fluorinated (001)-oriented m-HfO2 slab with 7.6 bridge-bonded F atoms per nm², surface O atom (bonded to H and 2 Hf; 0.2 Å below the adsorbate-free surface's top heavy atom) beside reacted HCl (split into Cl (on Hf) and H (on O)), coverage 0.95 per nm²; PBEsol ΔSCF on r²SCAN+rVV10 geometries (remark: its lab check passed, but had no case like this; one of several forms of this termination; the surface is metastable, as it has a lower form; other products may be lower); E_B(O 1s) (adsorbate-free surface E_vac = 0, calibrated to one experimental line): 537.89 eV; binding energy offset of the oxygen 1s photoemission peak from the substrate's own peak: 1.37 eV
am-SiO2 with a surface F concentration of 4.1 at./nm², surface O atom (bonded to 2 Si, and to Hf of the adsorbate; 0.5 Å below the adsorbate-free surface's top heavy atom) beside intact adsorbed HfCp(NMe2)3, coverage 0.69 per nm²; HSE06 ΔSCF on r²SCAN+rVV10 geometries (remark: its lab check passed, but had no case like this; one small patch, and a learned potential made the glass; the surface is metastable, as it has a lower form); E_B(O 1s) (adsorbate-free surface E_vac = 0, calibrated to one experimental line): 538.07 eV; binding energy offset of the oxygen 1s photoemission peak from the substrate's own peak: -0.74 eV
bare hexagonal La2O3(0001), O atom (in CHO2; bonded to C, and to 2 La of the surface) of reacted HCOOH (split into CHO2 (on La) and H (on O)), coverage 0.83 per nm²; PBEsol ΔSCF on r²SCAN+rVV10 geometries (remark: its lab check passed, but had no case like this; other products may be lower; a little less sure, as it converged slowly); E_B(O 1s) (adsorbate-free surface E_vac = 0, calibrated to one experimental line): 536.37 eV
hydroxylated α-Al2O3(0001) slab carrying 15.3 bridging OH groups per square nanometer of surface, surface O atom (bonded to 2 Al, and to Al of the adsorbate; level with the adsorbate-free surface's top heavy atom; one of 3 alike) beside the adsorbed product of the step O-H* + (O)2AlEt* → (O)3Al* + C2H6 (earlier: AlEt3 monomer binds at O-H and loses Et as C2H6, then the grafted group loses Et as C2H6 to another O-H), coverage 0.73 per nm²; PBEsol ΔSCF on r²SCAN+rVV10 geometries (remark: its lab check passed, but had no case like this; the product may have lower forms); E_B(O 1s) (adsorbate-free surface E_vac = 0, calibrated to one experimental line): 534.10 eV; binding energy offset of the oxygen 1s photoemission peak from the substrate's own peak: -0.24 eV
hydroxylated m-ZrO2(-111) at a bridging OH coverage of 4.5 nm⁻², O atom (bonded to P, and to Zr of the surface) of intact adsorbed BuPO3H2, coverage 0.75 per nm²; HSE06 ΔSCF on r²SCAN+rVV10 geometries (remark: its lab check passed, but had no case like this; at best metastable, as a reacted form is lower); E_B(O 1s) (adsorbate-free surface E_vac = 0, calibrated to one experimental line): 535.97 eV; binding energy offset of the oxygen 1s photoemission peak from the substrate's own peak: 1.34 eV
Pd(111) (clean surface), O atom (in OH; bonded to H, and to 2 Pd of the surface; donating an H bond to O) of reacted H2O2 (split into 2 × OH (on Pd)), coverage 0.95 per nm²; r²SCAN ΔSCF on r²SCAN+rVV10 geometries (remark: other products may be lower); O 1s binding energy (referenced to the Fermi level, calibrated to one measured line): 529.53 eV
hydroxylated wurtzite ZnO(0001) (5.6 bridging OH/nm²), surface O atom (bonded to H and Zn; accepting an H bond from O; 0.6 Å above the adsorbate-free surface's top heavy atom) beside intact adsorbed SiMe3(NMe2), coverage 0.92 per nm²; PBEsol ΔSCF on r²SCAN+rVV10 geometries (remark: its lab check passed, but had no case like this; the slab has an unscreened polarization field; the slab's own field lowers the top's lines by roughly 0.2 eV against the substrate's; a bond of the surface opens); E_B(O 1s) (adsorbate-free surface E_vac = 0, calibrated to one experimental line): 533.74 eV; binding energy offset of the oxygen 1s photoemission peak from the substrate's own peak: 0.22 eV
Si(100)-(2×1), with one F on each dimer atom, O atom (in C6H15O3Si; bonded to C and Si; one of 3 alike) of reacted Si(OEt)4 (split into C6H15FO3Si (with F from the slab, with no bond to the surface) and C2H5O (on Si)), coverage 0.85 per nm²; HSE06 ΔSCF on r²SCAN+rVV10 geometries (remark: its lab check passed, but had no case like this; other products may be lower); E_B(O 1s) (adsorbate-free surface E_vac = 0, calibrated to one experimental line): 537.63 eV
amorphous InGaZnO4 with a surface OH density of 6.9 nm⁻², surface O atom (bonded to H and In, and to Ga of the adsorbate; donating an H bond to O; 2.0 Å below the adsorbate-free surface's top heavy atom) beside the adsorbed product of the step O-H* + O-GaEt2* → (O)2GaEt* + C2H6 (earlier: GaEt3 binds at O-H and loses Et as C2H6), coverage 0.86 per nm²; r²SCAN ΔSCF on r²SCAN+rVV10 geometries (remark: its lab check passed, but had no case like this; one small patch, and a learned potential made the glass; the surface is metastable, as it has a lower form; the product may have lower forms); E_B(O 1s) (adsorbate-free surface E_vac = 0, calibrated to one experimental line): 536.10 eV; binding energy offset of the oxygen 1s photoemission peak from the substrate's own peak: 1.55 eV; O 1s core-level shift excluding final-state screening, relative to the same line of the substrate: 0.77 eV; O 1s XPS shift due to final-state effects, measured from the substrate's own peak: 0.78 eV
hydroxylated bixbyite In2O3(111) surface with 3.4 bridging OH groups per nm², surface O atom (bonded to H and In, and to In of the adsorbate; 0.8 Å above the adsorbate-free surface's top heavy atom) beside the adsorbed product of the step O-InMe2* + H2O → O-InMe(OH)* + CH4 (earlier: InMe3 binds at O-H and loses Me as CH4), coverage 0.56 per nm²; PBEsol ΔSCF on r²SCAN+rVV10 geometries (remark: its lab check passed, but had no case like this; the product may have lower forms); E_B(O 1s) (adsorbate-free surface E_vac = 0, calibrated to one experimental line): 535.84 eV; binding energy offset of the oxygen 1s photoemission peak from the substrate's own peak: 1.79 eV